Formula & Space group & Case & Method & Remark & Highest-frequency Γ mode without LO–TO splitting [cm^-1] \\
\hline
tetragonal Mg3SnTe4 & P4/mmm & - & HSE12s & without LO-TO splitting & 207 \\
MnFe2Pt3 & P2/m & - & PET-OMat-S (machine-learned potential) & not the ground state; without LO-TO splitting & 237 \\
tetragonal NbMo4Pt2Ru & P-4m2 & - & MACE-MPA-0 (machine-learned potential) & without LO-TO splitting & 195 \\
Hf2ZrSnSe8 & P3m1 & - & PET-OMat-S+D3(BJ) (machine-learned potential) & without LO-TO splitting & 263 \\
cubic TiPt2Al & Fm-3m & - & GGA-PBEsol & without LO-TO splitting & 269 \\
cubic K2HfTeO6 & Fm-3m & +1.2% axial strain in the [001] direction & GGA-PBEsol & without LO-TO splitting & 818 \\
cubic Be4Se3O & P-43m & ε = +2% along [110], all other strain components zero & N12 & without LO-TO splitting & 661 \\
tetragonal TaVTi4Ga2 & I4/mmm & - & r²SCAN & without LO-TO splitting & 276 \\
SrZn2N2 & P-3m1 & - & GGA-PBEsol & without LO-TO splitting & 459 \\
monoclinic MgMoSe4 & P2/c & - & r²SCAN & without LO-TO splitting & 278 \\
trigonal GeZr2S3Se3 & P3m1 & - & rVV10 & without LO-TO splitting & 316 \\
thortveitite-type cobalt pyroarsenate & - & under 5 GPa & HISS & without LO-TO splitting & 1103 \\
rhombohedral SrMgSSe & R3m & - & GGA-PBEsol & without LO-TO splitting & 265 \\
CuTaO3 & C2/m & - & GGA-PBEsol & without LO-TO splitting & 909 \\
SrCa2SSe2 & Immm & - & LDA & without LO-TO splitting & 235 \\
orthorhombic LaYMn2Co2P4 & C222 & - & MACE-MPA-0 (machine-learned potential) & without LO-TO splitting & 335 \\
hexagonal W2GeC & P6_3/mmc & - & HSE03 & without LO-TO splitting & 646 \\
tetragonal CdSnSe2 & P4/mmm & - & r²SCAN & without LO-TO splitting & 124 \\
monoclinic CaCu2Sn2 & C2/m & - & LDA & without LO-TO splitting & 224 \\
tetragonal Hf2Sn & I4/mmm & constrained to the Ti2Sn lattice & MACE-MPA-0 (machine-learned potential) & without LO-TO splitting & 202 \\
NaLiIn2Te4 & I-4 & - & r²SCAN & without LO-TO splitting & 263 \\
In3N2As & P3m1 & - & HSE & without LO-TO splitting & 552 \\
monoclinic Cu2ZnSiSSe3 & Cm & ε_biax = -0.8% in the (001) plane & HSE & without LO-TO splitting & 476 \\
orthorhombic Ni2TaAl3 & Cmmm & constrained to the Ti2TaAl3 lattice & GGA-PBEsol & without LO-TO splitting & 310 \\